Calculated properties

1. Pd3Pt3Ag2 (P2/m): HSEsol calculated E_g 0.0 eV
2. RbLiCaTe2 (I-4m2, tetragonal): revM11 calculated E_g 7.3 eV
3. Cs5F4Br (C2/m, monoclinic): hybrid DFT (HSE06) calculated E_g 5.4 eV
4. Ag5Se (P-62m, hexagonal): hybrid DFT (HSE06) calculated E_g 0.0 eV
5. CaYZn2Ga4 (Amm2), on the lattice of CaYAu2Ga4: HISS calculated E_g 0.0 eV
6. RbTlSe (R3m, rhombohedral): PBE0 calculated E_g 2.6 eV
7. Sr2AuP (R3m, rhombohedral): GW (G0W0 from r2SCAN) calculated E_g 1.1 eV
8. LaY3O6 (Cm, monoclinic): hybrid DFT (HSE06) calculated E_g 5.5 eV
9. Zr4CO3 (P2/m, monoclinic): hybrid DFT (HSE06) calculated E_g 0.0 eV
10. Sc2RuAgC (P4/mmm, tetragonal): hybrid DFT (HSE06) calculated E_g 0.0 eV
11. La3NOS2 (C2/m, monoclinic), strained +2.25% in shear between [100] and [010]: PBE0 calculated E_g 3.6 eV
12. AgCuSc2Se4 (I-42m): r2SCAN+D3(BJ)-ATM calculated E_g 1.5 eV
13. B2 YZn (Pm-3m), at 2 GPa: DFT-PBEsol calculated E_g 0.0 eV; vs measured: YZn (Pm-3m) at ambient pressure: band gap = 0 eV (a metal, no gap)
14. Ga2Se2S (Cm, monoclinic), -4.5% biaxial strain parallel to (100): PBE0+SOC calculated E_g 2.4 eV
15. beta-SeO2, -1.6% biaxial strain parallel to (001): GW (G0W0 from r2SCAN) calculated E_g 5.8 eV
16. tetragonal HfO2, +1.5% uniaxial strain parallel to [001]: hybrid DFT (HSE06) calculated E_g 6.4 eV; vs measured: unstrained HfO2 (monoclinic, P21/c): band gap = 6.0 eV (approximate)